Simulation summary

Task: estimate the HSE06 hybrid DFT result for NbRu2Cu (Fm-3m).
Answer: bulk modulus B0 241 GPa

Task: estimate the HSE06 hybrid DFT result for CsBaBi (P4/nmm).
Answer: unit cell dimension a 6.076 Å, cell length c 9.084 Å, calculated density 4.746 g cm⁻³, mean nearest-neighbour (NN) spacing 3.648 Å and average distance from Ba to its 4 nearest neighbors 3.547 Å

Q: What does DFT-LDA give for β-nickel monoaluminide (applied [110]–[001] shear of +3%)?
A: The lowest zone-centre optic mode frequency (negative when imaginary) is 290.4 1/cm.

Q: What does PET-OMat-S (machine-learned potential) give for LiBaInSb2 (I-4m2)?
A: The lowest zone-centre optic mode frequency (negative when imaginary) is 52.39 1/cm.

Task: estimate the HSE06 hybrid DFT result for K2LiGaF6 (Fm-3m).
Answer: calculated smallest direct gap 8.961 eV

Task: estimate the rev-vdW-DF2 result for cubic copper(I) nitride (under biaxial strain of +2.4% in the (110) plane).
Answer: lowest zone-centre optic mode frequency (negative when imaginary) 96.60 1/cm

Task: estimate the DFT (PBEsol) result for Pt2Pd3 (I4/mmm) (under biaxial strain of +1% in the (110) plane).
Answer: volume 14.8 Å^3/atom

Q: What does rVV10 give for CdAl2SnO6 (P-3m1)?
A: The elastic stiffness coefficient c44 is 56.86 GPa and the Voigt-Reuss-Hill Poisson ratio ν_VRH is 0.282.